* InGaZnO4 in the amorphous phase, Ga atom (with a share of the trapped electrons; neighbours O at 1.86, 1.89 and 1.96 Å; nearest metal In at 2.74 Å; 2.82 Å from the defect) at interstitial H (charge -1; as a hydroxyl; nearest metals Ga at 2.5 Å, Ga at 2.7 Å, In at 2.7 Å, Zn at 2.7 Å and Ga at 2.8 Å): HSE06 on r2SCAN geometries (remark: such values missed their lab check; a learned potential made the glass; it may ionize in a larger cell; metals trap two of the electrons, and in HSE06 such forms are almost never as stable as charge +1; includes a lasting rearrangement of the glass) quadrupole coupling C_Q of ⁷¹Ga -18.3 MHz, field-gradient asymmetry η 0.72